DFT results

Formula & Case & Method & Remark & Result \\
\hline
a single Ru adatom on Co(0001) with Ge in a quarter of its top layer & - & RPBE & not checked against measurements; functionals disagree on its spin; the added element's arrangement is assumed & surface migration energy by the hopping mechanism, easiest direction 0.203 eV; energy barrier for the exchange mechanism with a surface atom 0.617 eV \\
Al adatom on the CsCl-type NiAl(110) surface with mixed Al/Ni termination & unreconstructed surface & DFT-PBEsol & the same calculation in r2SCAN missed its lab check on pure metals' adatoms & Em (∥ [001]) 0.39 eV; sum of formation and migration energies for diffusion along [001], stoichiometric composition at 300 °C 1.57 eV; migration energy barrier transverse to [001] 0.60 eV; diffusion activation energy Q = E_f + Em across [001], stoichiometric crystal at 300 °C 1.78 eV \\
entrance complex for the Al(C2H4)(C2H5)2 + CH4 abstraction channel of the gas-phase Al(C2H5)3 + CH3 reaction & spin doublet & ωB97X-D3(BJ) & - & C–H distance (bond broken in the reaction) 1.10 Å; Mayer bond order of the C–H bond broken in the reaction 0.96; r_C–H (bond formed during the reaction) 3.18 Å; bond order (Mayer) of the C–H bond formed on going from reactants to products 0.00 \\
amorphous In-Ga-Zn-O (In:Ga:Zn = 1:3:2) & O atom (bonded to 1 Ga and 2 Zn at 1.82 to 1.97 Å), defect-free quenched configuration #7 & LAK on r2SCAN geometries & such values missed their lab check; a learned potential made the glass & oxygen-17 quadrupolar coupling C_Q 4.43 MHz \\
gas-phase reaction Zr(NEt2)(OMe)3 → Zr(NEt2)(OMe)2 + OMe & - & a collision-limit estimate on PBE0-D3(BJ) & not checked against measurements & maximum possible log10 k∞ at 200 °C, k∞ in s⁻¹ -30.1; maximum possible log10 k∞ at 300 °C, k∞ in s⁻¹ -21.4; maximum possible log10 k∞ at 400 °C, k∞ in s⁻¹ -15.3 \\
reaction Mo((CH3)3CN)2(N(CH3)2)2* → Mo(CH3C(CH2)(CH3)N)((CH3)3CN)(N(CH3)2)2* + H* on Mo(110) & - & rev-vdW-DF2 & this method puts whole depositions too far uphill & ΔE of reaction with adsorbates at infinite separation -0.40 eV \\
α-cristobalite SiO2(101) with 4.9 single silanols per nm² & etch step (*O)3Si(OH) + HF(g) → (*O)3SiF + H2O(g) (HF replacing OH, with a neighbouring group of the surface as the proton's relay), 1.63 nm² cell & rev-vdW-DF2//r2SCAN+rVV10 & r2SCAN+rVV10 missed its lab check on barriers & reaction barrier with respect to the adsorbed reactant 1.77 eV; relative energy of the transition state, with the separated reactants as zero 1.12 eV; reverse barrier from the adsorbed products 1.54 eV \\
gaseous TaO2Br & name: bromodioxotantalum & B2GP-PLYP-D3(BJ)//ωB97X-D3(BJ) & not checked against measurements & vertical ionization energy 10.99 eV; AIE 10.54 eV; VEA 2.52 eV; adiabatic electron affinity Eea 2.68 eV; VDE of the anion 2.85 eV \\
Si–Si scission by aqueous NH4⁺/HF2⁻ in SiH2(SiH3)-SiH3 (Si cluster model) & associative reaction path, 1 M etchant as a preformed complex, 3 added explicit waters & PBE0-D3(BJ)/SMD//B3LYP-D4 & this method missed its lab check & ΔG(separated reactants → reactant complex) at 25 °C 26.9 kJ/mol; ΔG(separated reactants → TS1) for Si-F formation with 2 H transfers at 25 °C 74.6 kJ/mol; G(adduct intermediate) − G(separated reactants) at 25 °C 67.0 kJ/mol; ΔG(TS2) vs. separated reactants (Si-Si breaks, H transfer, 25 °C) 104.9 kJ/mol; ΔGPC relative to isolated reactants (T = 25 °C) -30.6 kJ/mol \\
layered hexagonal ZnO constrained to remain unbuckled with Mg/(total cations) = 50% and the dopants filling entire cation rows along the c direction & supercell of Zn24Mg24O48, σij = 0 for all components & r2SCAN+rVV10 & - & Bader charge of Zn (average) 1.30 e; Bader charge of Mg (average) 1.74 e; Bader charge of O (average) -1.52 e \\
low-density a-InGaZnO4 model with ρ = 4.75 g·cm⁻³ & H atom (neighbours Zn at 1.55 Å (which has 3 O); nearest O at 2.53 and 2.91 Å) at an O vacancy holding one H (charge -1; as H on metal; the missing O was bonded to 2 In and 1 Zn; nearest metals In at 2.1 Å, In at 2.1 Å, Zn at 2.2 Å, Zn at 2.7 Å and Zn at 3.6 Å) & HSE06 on r2SCAN geometries & such values missed their lab check, which had only other elements; a learned potential made the glass; metals trap two of the electrons, and in HSE06 such forms are almost never as stable as charge +1 & C_Q (e²qQ/h) of ²H 0.069 MHz; asymmetry parameter η of the electric field gradient tensor 0.06 \\
gaseous YH(NHMe)2 & name: hydridobis(methylamido)yttrium & ωB97X-D3(BJ) & - & Hirshfeld charge of the yttrium atom 0.79 e; partial charge (Hirshfeld) of the lone H on central Y -0.29 e; Hirshfeld charge on each methylamido ligand -0.25 e \\
amorphous In-Ga-Zn-O (In:Ga:Zn = 2:2:1) & O atom (bonded to 4 In; 3.74 Å from the defect) at interstitial H (charge +1; as a hydroxyl; nearest metals Zn at 2.5 Å, Zn at 2.6 Å, Ga at 2.7 Å, In at 2.7 Å and In at 2.9 Å) & LAK on r2SCAN geometries & such values missed their lab check; a learned potential made the glass & oxygen-17 quadrupolar coupling C_Q -2.00 MHz \\
surface reaction SiF4(ads) → SiF3(ads) + F(ads) on C49-TiSi2(021) with Si termination (lattice parameters a < c < b) & - & r2SCAN+rVV10//rev-vdW-DF2 & not checked against measurements & ΔE of reaction with adsorbates at infinite separation -0.52 eV \\
GaAs & interstitial sodium, +1 charge state, excluding phonon scattering by free carriers & PBEsol (partly with r2SCAN force constants) + T-matrix and Boltzmann transport & the same calculation in r2SCAN missed its lab check on dopants that give free carriers; the defect's scattering is probably a little low & concentration of defects at which the phonon thermal conductivity at 300 K falls by 10% 3.1e+19 cm⁻³; concentration of defects at which the phonon thermal conductivity at 300 K falls by 50% 5.9e+20 cm⁻³ \\
amorphous In-Ga-Zn-O (In:Ga:Zn = 3:1:2) & O atom (bonded to 1 In, 2 Ga and 1 Zn; 2.69 Å from the defect) at interstitial H (charge -1; as H on metal; nearest metals Zn at 1.7 Å, In at 1.9 Å, In at 2.8 Å, Zn at 3.0 Å and Zn at 3.2 Å) & DFT-r2SCAN & such values missed their lab check; a learned potential made the glass; usually not the lowest form at this charge; includes a lasting rearrangement of the glass & oxygen-17 quadrupolar coupling C_Q -3.32 MHz; asymmetry parameter η of the electric field gradient tensor 0.59 \\
the gas-phase dissociative electron attachment e⁻ + C6F6 → C6F5⁻ + F & parent molecule: hexafluorobenzene & ωB97M-V//ωB97X-D3(BJ) & not checked against measurements & thermodynamic energy threshold E_thr at 0 K 2.08 eV \\
initially clean InP(110) with 0.7 adsorbed HCl molecules per nm² & 1.47 nm² surface cell & r2SCAN+rVV10 & - & ⟨q_Bader⟩, added H, CN_P = 1 -0.48 e; mean H-P bond length for added hydrogen bonded to 1 P 1.417 Å \\
hydroxylated m-HfO2(-111) with terminal and bridging OH coverages of 2.3 and 2.3 nm⁻² & F atom (bonded to Hf of the surface; accepting an H bond from O) of reacted NF3 (split into FN (on O) and 2 × F (on Hf)), at a coverage of 0.76/nm² & r2SCAN+rVV10 & other products may be lower & adsorbate–surface F–Hf bond length 1.97 Å; H···acceptor distance of the hydrogen bond accepted from O 2.01 Å; perpendicular height above the outermost heavy atom of the adsorbate-free substrate 0.2 Å \\
polar orthorhombic (Pca21) ZrO2 with Al on 6.25% of the cation sites and compensating vacancies on 1.56% of the O sites & uniform switching through the tetragonal structure, (001) film, ε_biax = -1%, one quasirandom Zr30Al2O63 cell & r2SCAN+rVV10 & - & V‡ per cation site 33.22 Å^3; calculated band gap Eg (at the transition state) 3.98 eV \\
amorphous GaZnO_x (Ga/Zn = 1/5) & O atom (bonded to 4 Zn; 3.98 Å from the defect) at an O vacancy (charge +2; the missing O was bonded to 1 Ga and 3 Zn; nearest metals Zn at 2.3 Å, Zn at 2.4 Å, Ga at 2.7 Å, Zn at 2.7 Å and Zn at 3.2 Å) & LAK on r2SCAN geometries & such values missed their lab check; a learned potential made the glass; the sign means little, as η is near 1 & oxygen-17 quadrupolar coupling C_Q 1.54 MHz \\
isolated neutral Pd–Ba atom pair & zero of energy at infinitely separated atoms, lowest electronic state obtained & scalar-relativistic r2SCAN & not checked against measurements & interaction energy at a separation of 1.4 Å 39.82 eV; interaction energy at a separation of 1.5 Å 23.98 eV; interaction energy at a separation of 1.6 Å 13.75 eV; interaction energy at a separation of 1.8 Å 2.885 eV; interaction energy at a separation of 2 Å -1.454 eV; interaction energy at a separation of 2.2 Å -3.007 eV \\
interstitially incorporated K in amorphous TiSi2O6 & charge state +1, EF at midgap, averaged over the lowest-energy site of each cell & DFT-r2SCAN & not checked against measurements; a learned potential made the glass & solution energy referenced to bulk K -3.65 eV; E_sol vs. isolated K atom -4.49 eV \\
pristine tungsten (100) surface & one impact of a neutral 8 eV He atom, normal incidence, impact parameters 1.18 Å to top-layer W and 1.37 Å to W at depth 1.5 Å, slab at 0 K, depth measured from the topmost host atom, positive inward & r2SCAN molecular dynamics & one trajectory, not a mean & slab kinetic energy at 100.5 fs 0.27 eV \\